Calculations on the (011) facet of TiSi<sub>2</sub> (titanium disilicide) (space group Fddd) (C54 structure, axes b < a < c, 16.7 Å slab, relaxed in the 1×1 cell, cut between atomic planes 2.08 Å apart, with Ti and Si outermost on both sides, for the Si atom 0.02 Å below the outermost atom) with DFT-r2SCAN (remark: r2SCAN probably overstates the clean faces' magnetism) yield an outward displacement from the ideal bulk position of -0.08 Å, an in-plane shift Δr<sub>∥</sub> from the bulk lattice site of 0.59 Å, a Bader charge of -0.46 e and a closest Si–Si separation of 2.491 Å.
Calculations on the gas-phase dissociative ionization e⁻ + InCl2(NEt2) → InCl2 + NEt2⁺ (rearranged) + 2 e⁻ with ωB97M-V//ωB97X-D3(BJ) (remark: not checked against measurements) yield a thermodynamic threshold energy at 0 K of 7.48 eV.
Calculations on the gas-phase ion-pair formation e⁻ + MeC≡CMe → CH3CC⁻ + CH3⁺ + e⁻ (parent molecule: 2-butyne) with PBE0-D3(BJ)//ωB97X-D3(BJ) (remark: not checked against measurements) yield a thermodynamic threshold energy at 0 K of 12.76 eV.
Calculations on an In atom (bonded to 5 O at 2.08 to 2.20 Å) in amorphous InGaZnO4 of low density (4.75 g/cm³) (defect-free, quenched sample 1) with r2SCAN with semicore states (remark: such values missed their lab check, which had only other elements; a learned potential made the glass) yield an indium-115 quadrupolar coupling C_Q of 253 MHz.
Calculations on N on O's site in wurtzite ZnO (space group P63mc) (in its lowest form at each charge) with DFT-HSE06 (remark: not checked against measurements) yield a change in defect formation energy at -1.5% volumetric strain under hydrostatic deformation, charge state 0 of 14 meV, a change in defect formation energy at +1.5% volumetric strain under hydrostatic deformation, charge state 0 of -22 meV, a formation enthalpy change of the defect in charge state 0 with -2% equibiaxial strain in the (001) plane of -17 meV, a formation enthalpy change of the defect in charge state 0 with +2% equibiaxial strain in the (001) plane of -107 meV, a formation energy at -1% strain under [100] uniaxial stress relative to the unstrained crystal, charge state 0, energetically most favourable orientation of -7 meV and a formation energy at +1% strain under [100] uniaxial stress relative to the unstrained crystal, charge state 0, energetically most favourable orientation of -20 meV.
With PBEsol ΔSCF on r2SCAN+rVV10 geometries, we obtain for a surface O atom (bonded to H and Zr, and to Zr of the adsorbate; 0.2 Å above the adsorbate-free surface's top heavy atom) beside the adsorbed product of the step (O)2Zr(NMe2)2* + H2O → (O)2Zr(NMe2)(OH)* + HNMe2 (earlier: Zr(NMe2)4 binds at O-H and loses NMe2 as HNMe2, then the grafted group loses NMe2 as HNMe2 to another O-H) on hydroxylated m-ZrO<sub>2</sub>(-111) at a bridging OH coverage of 4.5 nm⁻² (0.75 nm⁻² coverage) (remark: its lab check passed, but had no case like this; the product may have lower forms) an O 1s core ionization energy (relative to the vacuum level of the surface with no adsorbate, calibrated using one experimental peak) of 536.15 eV and an oxygen 1s core-electron binding energy shift (ΔCEBE) from the same level in the substrate of 1.32 eV.
With DFT-HSE06, we obtain for Ru on Ga's site in zinc-blende GaSb (space group F-43m) (remark: an unsure finite-size correction) a zero-phonon energy for electron capture at a centre of charge +1 of 0.71 eV.
Calculations on an O atom (bonded to 4 Zn at 1.89 to 1.96 Å) in a-GaZnO (Ga:Zn = 1:5) (pristine, quenched model 1) with DFT-r2SCAN (remark: such values missed their lab check; a learned potential made the glass) yield a nuclear quadrupole coupling constant C_Q of ¹⁷O of -1.25 MHz and an EFG asymmetry parameter η of 0.29.
With HSE06 on r2SCAN+rVV10 geometries, we obtain for rs-Al<sub>0.75</sub>Sc<sub>0.25</sub>N with 25 cation% Ga (unstressed, disorder represented by a single Al<sub>24</sub>Sc<sub>12</sub>Ga<sub>12</sub>N<sub>48</sub> quasirandom cell) (remark: not checked against measurements) a valence band offset relative to the wurtzite phase (anion-aligned) of 0.85 eV and a LUMO level relative to the wurtzite phase's LUMO, aligned at the anions of -0.51 eV.
With HSE06 on r2SCAN geometries, we obtain for an O vacancy (charge +1; the missing O was bonded to 3 In and 1 Ga; nearest metals Ga at 1.8 Å, In at 2.3 Å, In at 2.6 Å, In at 2.7 Å and In at 3.7 Å) in amorphous In-Ga-Zn oxide (In:Ga:Zn = 3:2:1) (remark: not checked against measurements; a learned potential made the glass; this form is never the stable one in HSE06) a standard deviation of the full EPR spectrum due to In, Ga and H hyperfine splittings of 96.8 mT, an overall ESR hyperfine broadening from In, Ga and H nuclei (standard deviation σ, single dominant nucleus excluded) of 62.8 mT and a normalized participation ratio of the spin density (~170-atom cell) of 0.037.
Calculations on epitaxial V strained to the in-plane lattice of Fe(110) (1-ML overlayer) with r2SCAN+rVV10 yield a work function of 5.11 eV, a nearest-neighbor distance from the first layer to substrate Fe of 2.50 Å, a Bader charge q per atom, first atomic layer of 0.20 e, a top-layer spin magnetic moment per atom (Hirshfeld, absolute value) of 0.27 μB and an E<sub>d</sub> − E<sub>F</sub> of the surface layer of 0.68 eV.
With rev-vdW-DF2//r2SCAN+rVV10, we obtain for the reaction O-GaMe2* + H2O → O-GaMe(OH)* + CH4 (co-reactant's ligand exchange; following O-H* + GaMe3 → O-GaMe2* + CH4; the grafted Ga is bonded to one O and one OH of the surface) on hydroxylated bixbyite In2O3(111), with 3.4 bridging OH per nm² (1.78 nm² cell) (remark: r2SCAN+rVV10 missed its lab check on barriers; the barrier may be largely the molecule's release from another site) an activation energy with respect to the adsorbed reactant of 1.21 eV, an E<sub>TS</sub> relative to separated reactants of 0.27 eV, a backward barrier from an intermediate of 0.92 eV and an effective energy barrier including the desorption step (largest climb from any state to any later state) of 1.28 eV.
Calculations on B randomly substituted for Si in MoSi<sub>2</sub> (molybdenum disilicide) (space group I4/mmm) (18% of Si sites, equivalent to 12.2 per 100 total lattice sites) with r2SCAN on PBEsol geometries yield a density of states at the Fermi level of 0.31 states/(eV atom).
Calculations on a C atom (in C2H5; bonded to 2 H and C, and to Si of the surface) of reacted AlEt3 (split into C4H10Al (on Si) and C2H5 (on Si)) on bare Si(100) in the p(2×2) buckled-dimer reconstruction (0.85 nm⁻² coverage) with HSE06 ΔSCF on r2SCAN+rVV10 geometries (remark: not checked against measurements; other products may be lower) yield a C 1s BE shift from C bound to 2 H, C and Al in gas-phase TEAl of -0.43 eV.
Calculations on an O atom (bonded to 3 Ga; 2.79 Å from the defect) at an O vacancy (charge +2; the missing O was bonded to 1 In and 2 Ga; nearest metals In at 2.2 Å, Ga at 2.2 Å, Ga at 2.3 Å, In at 3.4 Å and Zn at 3.4 Å) in amorphous In-Ga-Zn oxide (In:Ga:Zn = 2:3:1) with LAK on r2SCAN geometries (remark: such values missed their lab check; a learned potential made the glass) yield a nuclear quadrupole coupling constant C_Q of ¹⁷O of 4.69 MHz.
Calculations on the reaction PH2C(CH3)3(g) → PHC(CH3)3* + H* (dissociative adsorption) at the two atoms of one dimer (bare As and bare As) on β phase of the clean GaAs(001)-c(4×4) surface (central dimer of the block, 1.28 nm² surface cell) with transition-state theory on r2SCAN+rVV10 (remark: this method missed its lab check on barriers) yield a base-10 logarithm of the rate constant (s⁻¹) at 400 °C, with the adsorbed state as the initial state of -1.1, a base-10 logarithm of the rate constant (s⁻¹) at 550 °C, with the adsorbed state as the initial state of 1.4 and a base-10 logarithm of the rate constant (s⁻¹) at 700 °C, with the adsorbed state as the initial state of 3.2.